Within PBEsol, a neutral Pd vacancy in Sc4PdGa3 [Pmm2] (32-atom cell) is found to have a density of states within about 0.4 eV of the Fermi energy of 0.859 states/eV per atom.
Within HSEsol, P substituting for C in Ti2C [Fd-3m] (25% P) is found to have a density of states within about 0.4 eV of the Fermi energy of 0.500 states/eV per atom.
Within r²SCAN, a lithium substitutional on gallium ($\mathrm{Li_{Ga}}$) (site 1 of 3) in tetragonal Sr$_2$Ir$_3$PtGa$_4$ [P$\bar{4}$m2] (1 in 16) is found to have a density of states within about 0.4 eV of the Fermi energy of 0.341 states/eV per atom.
A zirconium substitutional on titanium ($\mathrm{Zr_{Ti}}$) (site 1 of 2) in rhombohedral Ti$_2$AlC [R3m] (1 in 14) was studied in HSE06, where its density of states within about 0.4 eV of the Fermi energy equals 0.283 states/eV per atom.
Within r²SCAN, a gold substitutional on nickel ($\mathrm{Au_{Ni}}$) (next to 8 Ni and 4 Pt) in tetragonal PtPdNi$_2$ [P4mm] (1 in 16) is found to have a density of states within about 0.4 eV of the Fermi energy of 1.004 states/eV per atom, a spin polarization around the Fermi energy of -57.59 %, a net μ$_{spin}$ per cell of 16.87 Bohr magnetons and a largest local magnetic moment (spin contribution) of 0.943 Bohr magnetons.
A neutral vacant lanthanum site ($\mathrm{Va_{La}}$) in tetragonal La$_2$Rh$_4$ZnGe$_3$ [P$\bar{4}$m2] (30-atom cell) was studied in BEEF-vdW, where its density of states within about 0.4 eV of the Fermi energy equals 0.574 states/eV per atom.
Within r²SCAN, V substituting for Zr in ZrTaO4 [P-1] (1 in 6) is found to have a density of states within about 0.4 eV of the Fermi energy of 0.350 states/eV per atom, a spin polarization around the Fermi energy of -23.68 % and a largest local magnetic moment (spin contribution) of 2.243 Bohr magnetons.
Within PBEsol, a neutral vacant antimony site ($\mathrm{Va_{Sb}}$) in monoclinic Pd$_6$AuSb$_2$ [C2/m] (36-atom cell) is found to have a density of states within about 0.4 eV of the Fermi energy of 0.495 states/eV per atom.
A neutral interstitial nitrogen atom ($\mathrm{N_{i}}$) in tetragonal MgZr$_9$In$_2$ [P4/mmm] (24-atom cell) was studied in HSE12s, where its density of states within about 0.4 eV of the Fermi energy equals 0.738 states/eV per atom.
orthorhombic Hf$_2$WTiO$_8$ [Cmm2] was studied in r²SCAN (remark: doubtful), where its density of states within about 0.4 eV of the Fermi energy equals 0.225 states/eV per atom and its spin polarization around the Fermi energy equals 93.43 %.
A nickel substitutional on gold ($\mathrm{Ni_{Au}}$) (next to 3 Au) in orthorhombic La$_2$Au$_3$Cu [Pmm2] (1 in 12) was studied in PBEsol, where its density of states within about 0.4 eV of the Fermi energy equals 0.692 states/eV per atom.
orthorhombic Mn$_2$NbGe [Ama2] was studied in PBEsol, where its density of states within about 0.4 eV of the Fermi energy equals 0.926 states/eV per atom, its Hill shear modulus equals 97.04 GPa, its polycrystalline Young's modulus (Hill) equals 255.4 GPa, its maximum zone-centre phonon frequency ω$_{max}$ of the modelled cell equals 303.5 cm-1, its Mn$_3$Ge–Nb$_3$Ge mixing energy (Pm$\bar{3}$n endmembers as reference) equals -15.74 meV atom⁻¹ and its Poisson's ratio ν$_H$ in the Hill approximation equals 0.316.
A neutral vacant lanthanum site ($\mathrm{Va_{La}}$) in rhombohedral LaYP$_2$ [R$\bar{3}$m] (28-atom cell) was studied in PBEsol, where its density of states within about 0.4 eV of the Fermi energy equals 0.435 states/eV per atom.
Within optB88-vdW, a neutral carbon interstitial ($\mathrm{C_{i}}$) in rhombohedral Ge$_6$C [R3m] (42-atom cell) is found to have a density of states within about 0.4 eV of the Fermi energy of 0.087 states/eV per atom.
Within r²SCAN, a gold substitutional on platinum ($\mathrm{Au_{Pt}}$) in L12 Fe$_3$Pt [Pm$\bar{3}$m] (1 in 8) is found to have a density of states within about 0.4 eV of the Fermi energy of 0.849 states/eV per atom, a spin polarization around the Fermi energy of -75.04 %, a net μ$_{spin}$ per cell of 74.05 Bohr magnetons and a largest local magnetic moment (spin contribution) of 3.085 Bohr magnetons.
Within vdW-DF2, a tungsten substitutional on chromium ($\mathrm{W_{Cr}}$) in tetragonal NbCrN [P4/nmm] (1 in 8) is found to have a density of states within about 0.4 eV of the Fermi energy of 0.393 states/eV per atom.